Simulation summary

CsMnVSe3 [Cmcm], double counting: following, kelvin: 600 by PBEsol+DMFT at 600 K -> magnetic-ion contribution to the states at the poorer edge of that gap 0.0 %
Sr2MnSbO6 [I4/m], double counting: following, kelvin: 600 by PBEsol+DMFT at 600 K -> magnetic-ion contribution to the states at the poorer edge of that gap 62 %